r²SCAN on r²SCAN+rVV10 geometries gives a Sb atom (in C2H6NSb; bonded to N, and to 2 O of the surface) of the adsorbed product of the step O-H* + O-Sb(NMe2)2* → (O)2Sb(NMe2)* + HNMe2 (earlier: Sb(NMe2)3 binds at O-H and loses NMe2 as HNMe2) on a-SiO2 with OH coverage of 4.1 nm⁻² (coverage 0.69 × 10¹⁴ cm⁻²) (remark: one small patch, and a learned potential made the glass; the surface is metastable, as it has a lower form; the product may have lower forms; less sure, as electrons probably drifted into a level that the hole pulls down) a Bader charge of Sb with the core hole (hole charge included) of 2.24 e and an adsorbate Bader electron gain in the core-hole state (overstates charge transfer) of 0.34.